DFT results

formula, space group, theory, result
ThNCl, P4/nmm, HSE06+D3, total magnetic moment per atom 0.00 Bohr magnetons per atom
triclinic Co₃Fe₂F₁₅, "P-1, no. 2", r²SCAN+U, average volume per atom 13.8 Å3/atom